DFT results

Formula & Space group & Case & Theory & Result \\
\hline
orthorhombic nickel monogermanide(010) slab & Pnma & 6.9 Å slab & r2SCAN & density of electronic states g(E) within roughly 0.4 eV on either side of the Fermi level 0.486 states/eV per atom \\
PdCuP & P-62m & S on the P site (S_P) (9-fold site), doped with 16.7% sulfur & PBE & density of electronic states g(E) within roughly 0.4 eV on either side of the Fermi level 0.420 states/eV per atom \\
ZnAg3 & Imm2 & - & PBE+D3(BJ) & density of electronic states g(E) within roughly 0.4 eV on either side of the Fermi level 0.254 states/eV per atom \\
ordered Si0.5Ge0.5 & Iba2 & Sn on the Ge site (Sn_Ge), substituted fraction x = 1/16 & GFN1-xTB (tight binding) & density of electronic states g(E) within roughly 0.4 eV on either side of the Fermi level 0.169 states/eV per atom \\
Ti3HfCN3 & P4/mmm & neutral missing Hf atom (v_Hf), supercell size: 32 atoms & PBE & density of electronic states g(E) within roughly 0.4 eV on either side of the Fermi level 0.333 states/eV per atom \\
SnSi5C3Ge3 & P3m1 & P on the Ge site (P_Ge) (site 3 of 3), substituted fraction x = 1/9 & PBE & density of electronic states g(E) within roughly 0.4 eV on either side of the Fermi level 0.162 states/eV per atom \\
Co3Ni3P2As4 & Cm & - & r2SCAN & density of electronic states g(E) within roughly 0.4 eV on either side of the Fermi level 0.420 states/eV per atom \\
platinum (Pt) & - & Ni on a lattice site (Ni_Pt), doped with 3.7% nickel & LDA & density of electronic states g(E) within roughly 0.4 eV on either side of the Fermi level 1.587 states/eV per atom \\
ordered TaW0.5Mo0.5P2 & Cm & As on the P site (As_P) (next to 2 Mo and 4 Ta), doped with 25% arsenic & r2SCAN & density of electronic states g(E) within roughly 0.4 eV on either side of the Fermi level 0.409 states/eV per atom \\
MnFePd6 & Fm-3m & neutral missing Fe atom (v_Fe), supercell size: 32 atoms & rVV10 & density of electronic states g(E) within roughly 0.4 eV on either side of the Fermi level 0.900 states/eV per atom; DOS spin polarization near EF -22.94 %; M_tot per cell 33 μ_B; largest single-site spin moment (m_max) 3.922 μ_B \\
NbMoB4 & P6/mmm & Ta on the Nb site (Ta_Nb), substituted fraction x = 1/4 & PBEsol & density of electronic states g(E) within roughly 0.4 eV on either side of the Fermi level 0.380 states/eV per atom \\
Ag3Cd3Sn2 & Pmm2 & Ga substituting for Sn (12-fold site), 25% Ga & PBE+D3 & density of electronic states g(E) within roughly 0.4 eV on either side of the Fermi level 0.320 states/eV per atom \\
ordered TiSi0.5Ge0.5 & P-6m2 & neutral missing Ti atom (v_Ti), supercell size: 36 atoms & PBEsol & density of electronic states g(E) within roughly 0.4 eV on either side of the Fermi level 0.613 states/eV per atom \\
Si2CGe & P3m1 & B on the C site (B_C), substituted fraction x = 1/9 & r2SCAN & density of electronic states g(E) within roughly 0.4 eV on either side of the Fermi level 0.147 states/eV per atom \\
CrTaSe4 & Pmn21 & - & PBE & density of electronic states g(E) within roughly 0.4 eV on either side of the Fermi level 0.310 states/eV per atom; DOS spin polarization near EF 14.32 %; largest single-site spin moment (m_max) 3.076 μ_B \\
HfTa2NbC3 & R3m & neutral Nb antisite on the Ta site (Nb_Ta) (6-fold site), supercell size: 28 atoms & PBE & density of electronic states g(E) within roughly 0.4 eV on either side of the Fermi level 0.416 states/eV per atom \\